Calculated properties

We ran DFT (r2SCAN) on an atomically thin sheet of Mo1 Pt1 Se2 Te2 (keeping the ZrPtSe2Te2 lattice) (remark: doubtful) and found that its work function is 4.9 eV.